Task: estimate the r²SCAN+rVV10 result for Rb3PrAc2Se6 (C2/m).
Answer: hole mass along the b-axis 1.0 m_e, hole mass 24° off [101] 1.1 m_e and hole mass 18° off [10−1] 3.2 m_e

Task: estimate the r²SCAN+rVV10 result for monoclinic IrBrCl2 (C2/m).
Answer: hole mass 14° off [10−1] 0.94 m_e, hole mass along the b-axis 1.8 m_e and hole mass 15° off [101] 2.9 m_e

Task: estimate the r²SCAN+rVV10 result for monoclinic KIrCl6 (C2/c).
Answer: m_h* along c 2.2 m_e and hole mass along the b-axis 5.6 m_e

Q: What does r²SCAN+rVV10 give for AgBi2SbS5 (Cmc21)?
A: The m_h* along c is 0.48 m_e, the m_h* along a is 0.53 m_e and the hole mass along the b-axis is 1.2 m_e.

Task: estimate the r²SCAN+rVV10 result for trigonal LiInZrBr6 (P-31c).
Answer: basal-plane hole effective mass 0.72 m_e and m_h* along c 0.59 m_e

Q: What does DFT-r2SCAN give for monoclinic Sr2Ag3US6 (C2/m)?
A: The hole effective mass at 15° from the c axis is 0.61 m_e, the effective mass of holes at 15° to the bc-plane normal is 3.6 m_e and the hole mass along the b-axis is 3.6 m_e.

Q: What does DFT-r2SCAN give for monoclinic CaTiF6 (C2/m)?
A: The hole mass along the b-axis is 4.6 m_e, the m_h* along c is 4.8 m_e and the m_h* (⊥ bc plane) is 31 m_e.

Task: estimate the DFT-r2SCAN result for monoclinic NaTl(SO4)2 (C2/m).
Answer: hole mass along the b-axis 1.8 m_e, hole mass 3° off [101] 2.9 m_e and hole mass 10° off [10−1] 5.2 m_e

Task: estimate the r²SCAN+rVV10 result for triclinic C18H16N2O6 (P-1).
Answer: hole mass 28° off [011] 1.2 m_e and hole mass 4° off [01−1] 2.8 m_e

Q: What does r²SCAN+rVV10 give for monoclinic W(BO3)2 (C2/m)?
A: The hole mass along the b-axis is 1.2 m_e, the valence-band hole effective mass at an angle of 5° to a is 1.5 m_e and the hole eff. mass (5° from ab-plane normal) is 15 m_e.

Task: estimate the r²SCAN+U result for monoclinic Pb2MnUO6 (C2/m).
Answer: hole mass along the b-axis 1.4 m_e, hole effective mass at 3° from the c axis 1.7 m_e and effective mass of holes at 3° to the bc-plane normal 11 m_e

Task: estimate the r²SCAN+U+rVV10 result for monoclinic RbMnTiCl6 (C2/c).
Answer: m_h* along a 2.9 m_e and hole effective mass perpendicular to the ab plane 32 m_e